First-principles data

Within r2SCAN+rVV10, a surface Ru atom (bonded to 9 Ru, and to C of the adsorbate; 0.1 Å above the adsorbate-free surface's top heavy atom) beside intact adsorbed Co(CO)3(NO) on bare Ru(0001) surface (adsorbed at an areal density of 0.99/nm²) (remark: partly dissociated, with a bond stretched by over 18%) is found to have a shortest bond length Ru-Ru of 2.63 Å, a longest bond length Ru-Ru of 2.76 Å and a bond length Ru-C (to the adsorbate) of 2.10 Å.